RaCa2As2 (P-3m1)
functional: HISS+SOC
remark: doubtful
hole eff. mass (directional harmonic avg.): 0.583 m_0